Within revPBE0, ordered Cs₀.₂K₀.₄Rb₀.₄F (C2/m) (uniaxial strain ε = -3% along [001]) is found to have a theoretical band gap Eg of 8.73 eV.
Within PET-OMAD-S (machine-learned potential), ZrZnAg₂ (I4̄m2) is found to have a bulk modulus B of 115 GPa.
Within DFT-PBEsol, Pt₂CuAl (P4mm) (remark: without LO-TO splitting) is found to have a top zone-centre optical mode of 307 cm⁻¹.
Within DFT-r2SCAN, RbKMgO₂ (I4mm) is found to have an effective mass of electrons of 0.48 m_0.
lithium telluride (P4/nmm) was studied in DFT-HSE06, where its length of lattice vector a equals 4.268 angstrom, its unit-cell edge length c equals 6.973 angstrom, its ρ equals 3.700 g/cm^3 and its mean NN distance equals 2.756 angstrom. As measured, Li2Te (fluorite, Fm-3m) has a density of 3.39 g/cm³ (X-ray).
MgCuSi (P4/nmm) was studied in PET-OMAD-S (machine-learned potential), where its bulk modulus B equals 80 GPa.
Within r2SCAN+rVV10, Sn₃WS₆Se₂ (P3m1) is found to have a theoretical band gap Eg of 0.00 eV.
BeGeN2 (I-42d) was studied in optPBE-vdW, where its ΔEf equals -0.74 eV per atom.
Pb₂SnS₃ (Immm) ((010)-plane biaxial strain: +1.5%, cell clamped out of plane) was studied in SG4, where its theoretical band gap Eg equals 0.00 eV.
Within DFT-HSE06, GePb2Si2C4Sn (P1) (+0.5% uniaxial strain along [001]) is found to have an atomic volume of 16.0 Å3/atom.
La₂GdPb₉ (P3̄m1) was studied in DFT-r2SCAN, where its theoretical band gap Eg equals 0.00 eV.
Within HISS, InCl₂Br (C2/m) (shear strain of +4.5% between the [010] and [001] directions) is found to have a theoretical lowest direct bandgap of 5.141 eV.
Within DFT-r2SCAN, ordered LiIn₀.₅Ga₀.₅S₂ (I4̄) (under 8 GPa pressure) is found to have a theoretical lowest direct bandgap of 3.506 eV.
Within DFT-PBEsol, MgWO4 (P21/c) (remark: doubtful: two programs disagree under PBEsol) is found to have a ΔEf of -2.40 eV per atom. In the lab, MgWO4 (P2/c) shows a formation enthalpy of -1516 kJ/mol (298 K).
ordered AlP₀.₂₅As₀.₂₅Sb₀.₅ (Amm2) was studied in DFT-r2SCAN, where its effective mass of electrons equals 0.22 m_0.
Within DFT-r2SCAN, Cs₃TaSe₂Po₂ (Fmm2) (remark: without LO-TO splitting) is found to have a top zone-centre optical mode of 283 cm⁻¹.